Computed values

RuCa₂O₄ (space group I4/mmm, No. 139) / r²SCAN / Ca 3d contribution to N(E_F) in states per eV per Ca atom 0.028 / Ru 4d contribution to N(E_F) in states per eV per Ru atom 1.06 / O 2p contribution to N(E_F) in states per eV per O atom 0.12
In₃Ag₂Sr₂ (space group C2/m, No. 12) / r²SCAN / ε″ (interband, 3 eV) 8.3 / ε″ (interband, 5 eV) 3.2
MnSn2S3 (space group Pnma), 119Sn Mössbauer spectrum / r²SCAN+rVV10 / ⟨δ⟩ relative to CaSnO₃ or SnO₂ 3.64 mm/s
BPI₃Br₃ (space group Pnma, No. 62) / r²SCAN+rVV10 / EFG tensor eigenvalue V_zz for B -0.039 ×10²¹ V/m² / EFG asymmetry (B) 0.72 / B quadrupolar coupling constant C_Q (absolute value) 0.038 MHz / highest nuclear quadrupole resonance frequency of boron 0.021 MHz / EFG tensor eigenvalue V_zz for P -7.05 ×10²¹ V/m² / EFG asymmetry (P) 0.02